Calculated properties

* gas-phase reaction RuOF4 + N2H4 → RuO(NH2NH)F3 + HF: r2SCAN-D4//ωB97X-D3(BJ) (remark: the same calculation in ωB97M-V missed its lab check on activation energies) activation enthalpy at 298 K (from separated reactants, singlet path) -93.6 kJ/mol